DFT results

Formula	Symmetry	Functional	Remark	Result	measured
hexagonal ScMnGe	P-62m	r2SCAN+rVV10	-	a-axis plasma frequency 0.73 eV; intraband plasma frequency for b-axis polarisation 0.73 eV; c-axis plasma energy ħω_p 2.05 eV; max. eigenvalue of the ωp tensor 2.05 eV; ωp↑² − ωp↓² (↑ majority spin, ↓ minority spin) 0 eV²	-
orthorhombic YPdAg	Pnma	r2SCAN+rVV10	-	ρ 8.29 g/cm^3; energy above the lowest-energy combination of other phases -3 meV per atom; E_coh per atom 4.62 eV per atom; N(EF) 0.49 per eV per atom	-
Zr4CN	Imma	PBEsol	-	ρ 6.61 g/cm^3; energy above the lowest-energy combination of other phases 37 meV per atom; N(EF) 0.65 per eV per atom	-
orthorhombic Sc7Pt2Te2	Imm2	r2SCAN+rVV10	the magnetic order is undecided	magnetic moment 0.06 Bohr magnetons per atom	-
monoclinic Hg2CdSe3	Cc	Boltzmann equation in r2SCAN	-	mean relative phonon linewidth at 300 K (BTE, r2SCAN) 7.51 %	-
LaHg2Bi	P4/mmm	PBEsol	-	rigidity modulus 25 GPa; E-modulus 66 GPa	-
Zr4AlC3	P63/mmc	G₀W₀@r2SCAN	-	G0W0 electron lifetime at 2 eV 10.1 fs; G₀W₀ IMFP for 2 eV electrons 4.3 nm; G₀W₀ IMFP for 5 eV electrons 0.8 nm; inelastic lifetime τ of 2 eV holes in the G0W0 approximation 13.8 fs; hot-hole inelastic mean free path λh at 2 eV from one-shot GW 3.9 nm	-
orthorhombic CdAlSbS	Pmn21	G₀W₀@r2SCAN	-	calculated direct–fundamental quasiparticle gap difference (G₀W₀, electron–hole interaction neglected) 0.02 eV	-
tetragonal BaMgBiF	P4/nmm	r2SCAN+rVV10	-	average volume per atom 26.4 Å^3/atom	-
tetragonal Cu3SiSe4	I-42m	anisotropic Eliashberg theory in r2SCAN	-	Tc (anisotropic Eliashberg, r2SCAN, any SOC correction included) 0.0 K	-
tetragonal Th2Rh2Hg (100) surface	P4/mbm	r2SCAN+rVV10	-	surface formation energy 1.54 J/m^2	-
trigonal Zr6N (2-1-11) surface	P-31m	r2SCAN	-	surface formation energy 1.77 J/m^2	-
trigonal Bi2Ge2Te5	-	Meep, on r2SCAN+D4 with the gap of HSE06	-	extinction ratio of the wire grid at 193 nm 6.5 dB; wire-grid polarizer transmittance at 193 nm 20 %	-
tetragonal Ba4Ti3O10 (001) surface	I4/mmm	r2SCAN	-	ionization energy 3.13 eV	-
orthorhombic MnNi3Ga	Cmmm	r2SCAN	-	heat of formation -0.31 eV per atom	-
hexagonal YZnSn	P63/mmc	Eliashberg theory (on r2SCAN's linear response, with PBEsol's spin-orbit correction)	-	r2SCAN electronic specific heat coefficient γ, including any spin-orbit correction 1.24 mJ/(mol K²); Tc (anisotropic Eliashberg, r2SCAN, any SOC correction included) 0.0 K; electron-phonon coupling constant λ 0.14; r2SCAN superconducting transition temperature from isotropic Eliashberg theory including any spin-orbit correction 0.0 K; r2SCAN λ⟨ω²⟩ with spin-orbit correction where applied 37 meV²; logarithmic average phonon frequency ω_log 14.1 meV	-
rhombohedral Mn2AlCr3Se8 (01-12) surface	R-3m	r2SCAN	may be polar	surface formation energy 0.73 J/m^2	-
zinc-blende AlAs	F-43m	r2SCAN+rVV10	-	ρ 3.72 g/cm^3; energy above the lowest-energy combination of other phases -608 meV per atom; E_coh per atom 4.01 eV per atom	density 3.79 g/cm³ (298 K), cohesive energy 3.78 eV per atom
rhombohedral ZnHfO3	R-3c	PBE0	-	optical dielectric constant 4.07; min. optical phonon freq. (Γ point) -39 cm^-1; highest Γ-point phonon frequency including LO–TO splitting 757 cm^-1	-
MgZr4N5	C2/m	r2SCAN	-	magnetic moment 0.00 Bohr magnetons per atom	-
tetragonal LiBeAs	P4/nmm	r2SCANh	-	calculated energy gap 1.82 eV	-
tetragonal PaRhAl5 (201) surface	P4/mmm	r2SCAN	-	surface formation energy 1.83 J/m^2	-
MnPd4	Cmmm	r2SCAN	-	average volume per atom 14.9 Å^3/atom	-
monoclinic ThW2O8	C2/c	r2SCAN	-	rigidity modulus 34 GPa; E-modulus 90 GPa	-